DFT results

cubic MnFePd6 (space group Fm-3m); GGA-PBEsol; magnetization M 1.11 μB per atom
rhombohedral RhCo (space group R-3m), uniaxial ε_[0001] = +1.6%, ε⊥ = 0; GGA-PBEsol; magnetization M 1.09 μB per atom
monoclinic Zn2Cr3SbO8 (space group C2/m); PBE+U; magnetization M 0.21 μB per atom
orthorhombic Cr2WMoN4 (space group Pmm2), ε_biax = -0.75% in the (001) plane; r²SCAN; magnetization M 0.45 μB per atom
tetragonal MnCo6Pt (space group P4/mmm), (100) in-plane biaxial strain of +1.5%, no out-of-plane cell relaxation; r²SCAN; magnetization M 1.87 μB per atom
hexagonal HfTaFe4 (space group P63mc), ε_biax = -0.75% in the (0001) plane; GGA-PBE (remark: doubtful); magnetization M 0.85 μB per atom
hexagonal MnFe2Pt (space group P-6m2); WC (remark: doubtful); magnetization M 0.53 μB per atom
orthorhombic Li2MnRhF7 (space group Ima2); PBE+U; magnetization M 0.00 μB per atom
rhombohedral CrMoCN (space group R3m); AM05; magnetization M 0.32 μB per atom
cubic Ba2FeCoO6 (space group Fm-3m); r²SCAN; magnetization M 0.69 μB per atom
EuZnW2O8 (space group P2/c); PBE+U; magnetization M 0.58 μB per atom
tetragonal RuCoNi (space group I4mm); LDA; magnetization M 0.37 μB per atom
Bi2MnAlO6 (space group P4/mmm), at 8 GPa; GGA-PBEsol; magnetization M 0.34 μB per atom
tetragonal Ta3VS10 (space group P4mm); vdW-DF-cx; magnetization M 0.06 μB per atom
monoclinic PdPtNi2 (space group P2/m), same cell size and shape as CoPtNi2; LDA (VWN); magnetization M 0.46 μB per atom
Y2MnFeO6 (space group P-6m2), at 16 GPa; GGA-PBE (remark: not the ground state); magnetization M 0.77 μB per atom
trigonal Sn2Re2SeTe7 (space group P3m1); rVV10 (remark: doubtful); magnetization M 0.05 μB per atom
cubic Mn3S4 (space group Fd-3m); r²SCAN (remark: not the ground state); magnetization M 1.86 μB per atom
tetragonal MnFeCo3Ni3 (space group P4mm), uniaxially strained by +4.5% along [001]; r²SCAN; magnetization M 1.69 μB per atom
orthorhombic MnNiF4 (space group Cmmm), uniaxially strained by -0.8% along [100]; PBE+U; magnetization M 0.50 μB per atom
rhombohedral Co2AgCu2 (space group R-3m), ε_biax = +2.4% in the (0001) plane; r²SCAN; magnetization M 0.73 μB per atom
trigonal FeAl2F9 (space group P-3m1); r²SCAN; magnetization M 0.00 μB per atom
tetragonal GdFe4Ga8 (space group I4/mmm); PBE+U; magnetization M 0.07 μB per atom
hexagonal HfCrN2 (space group P-6m2), same cell size and shape as HfTiN2; LAK; magnetization M 0.55 μB per atom
monoclinic MnFe3B4 (space group Pm), ε_biax = -1% in the (001) plane; GGA-PBE; magnetization M 0.68 μB per atom
monoclinic Fe2CoPd2Ni3 (space group C2/m), ε_biax = +1.6% in the (010) plane; rev-vdW-DF2; magnetization M 1.24 μB per atom
Fe2Pt3PdNi2 (space group Pmm2); TPSS; magnetization M 1.17 μB per atom
Mn4NiZn5 (space group Cmmm), +1% biaxial strain in the (001) plane; GGA-PBEsol; magnetization M 1.09 μB per atom
CoNiAl (space group P3m1), -2.25% biaxial strain in the (10-10) plane, other dimensions held; GGA-PBEsol; magnetization M 0.23 μB per atom
tetragonal CoAuZn2 (space group P4/mmm); GGA-PBE; magnetization M 0.05 μB per atom
tetragonal perovskite SRO (space group I4/mcm), (001) in-plane biaxial strain of +1.6%, no out-of-plane cell relaxation; GGA-PBEsol; magnetization M 0.33 μB per atom [experiment: unstrained SrRuO3 (orthorhombic): saturation moment per atom = 0.28 μB (low temperature)]
rhombohedral Fe2Co2PdPtMnNi (space group R3m); GGA-PBE; magnetization M 1.74 μB per atom